First-principles data

LDA run on Hg2NF (R3m) finished: E_f = -0.17 eV per atom